Within r²SCAN, MgRh4Si6 (I-42m) is found to have a cell volume per atom of 15.6 A^3/atom.
Within r²SCAN+rVV10, Hg2NaBr (Cmcm, orthorhombic) is found to have a cell volume per atom of 26.9 A^3/atom.
Within r²SCAN, SnCu3Pd4 (P4/mmm, tetragonal) is found to have a cell volume per atom of 14.3 A^3/atom.
RhCo (P4/mmm, tetragonal) was studied in r²SCAN, where its cell volume per atom equals 12.7 A^3/atom.